DFT results

[r²SCAN+rVV10] ReW2MoTe8 (space group Pm) (remark: doubtful: it includes the strain energy of another functional's geometry): energy of mixing from W3MoTe8 and Re3MoTe8 in the Pm structure = -1.798 meV/atom
[PBE+D3(BJ)] Re2WMoTe8 (space group Pm) (remark: doubtful: the cell and its end members may not have kept one structure): energy of mixing from W3MoTe8 and Re3MoTe8 in the Pm structure = -7.811 meV/atom